{"compound": "Zr2PdN", "space_group": "R3m", "method": "PBEsol", "direction-averaged ρλ [10⁻¹⁶ Ω m²]": 16.83, "ρλ perpendicular to the c-axis [10⁻¹⁶ Ω m²]": 12.45, "ρλ product along [001] [10⁻¹⁶ Ω m²]": 57.04, "Poisson's ratio (Voigt–Reuss–Hill average)": 0.342, "longitudinal wave speed cL in a polycrystal [km/s]": 5.617, "transverse wave speed cT in a polycrystalline solid [km/s]": 2.750}
{"compound": "Au2S", "space_group": "Pn-3m", "system": "uniaxial ε_[111] = +1.6%, ε⊥ = 0", "method": "HSE06", "average nearest-neighbor distance [angstrom]": 2.309, "shortest S–neighbor distance in the first coordination shell [angstrom]": 2.308, "distance from S to its farthest first-shell neighbor [angstrom]": 2.312}
{"compound": "Ba3Sc4O9", "space_group": "R-3m", "method": "r²SCAN", "V/N [A^3/atom]": 14.4}
{"compound": "ZrAuCl6", "space_group": "P-1", "method": "r2SCAN+D3(BJ)-ATM", "V/N [A^3/atom]": 25.3}
{"compound": "In6Al2N5As3", "space_group": "Cm", "method": "r²SCAN", "V/N [A^3/atom]": 18.0}
{"compound": "MgNb2O6", "space_group": "Amm2", "method": "HISS", "remark": "doubtful", "hole eff. mass (directional harmonic avg.) [m0]": 2.983}
{"compound": "NaFe2IO6", "space_group": "R3", "method": "SevenNet-0 (machine-learned potential)", "lowest zone-center optical phonon frequency (negative if imaginary) [cm-1]": 92.20}
{"compound": "CsO4I", "space_group": "F-43m", "method": "HSE06", "computed Eg (direct) [eV]": 4.771}